DFT results

Compound & System & Method & Remark & Result \\
\hline
nitrogen vacancy (V_N) in the vicinity of the SiO₂/GaN(11̄00) interface & 0.6 Å into the GaN from interface 2, at a site bonded to 3 Ga + 1 Si & HISS & one site in one model; the defect moves or rebonds away from this site; the same calculation in HSE06 missed its lab check & +1/-1 trap level above the GaN valence band edge 3.65 eV \\
N vacancy near the interface of a Si₃N₄ layer on the polar faces of GaN & 6.0 Å into the GaN from interface 2, the N face, (000-1), of GaN against Si3N4, at a site bonded to 4 Ga & HISS & one site in one model; the same calculation in HSE06 missed its lab check & +3/+1 trap level above the GaN valence band edge 0.77 eV; +1/0 trap level above the GaN valence band edge 3.53 eV; 0/-1 trap level above the GaN valence band edge 3.62 eV \\
Ga vacancy near the interface of Al2O3 on GaN(0001) & 6.1 Å into the GaN from interface 1, the Ga face, (0001), of GaN against Al2O3, at a site bonded to 4 N & TASK & one site in one model; the defect moves or rebonds away from this site; the same calculation in HSE06 missed its lab check & +3/0 trap level above the GaN valence band edge 0.15 eV \\
N-vacancy defect near the interface of pseudomorphically strained Al₀.₂₅Ga₀.₇₅N on GaN(0001) & 1.0 Å into the Al0.25Ga0.75N from interface 1, the Ga face, (0001), of GaN against Al0.25Ga0.75N, at a site bonded to 4 Ga & TASK & one site in one model; the same calculation in HSE06 missed its lab check & +3/+1 trap level above the GaN valence band edge 0.00 eV; +1/0 trap level above the GaN valence band edge 2.73 eV; 0/-1 trap level above the GaN valence band edge 2.77 eV \\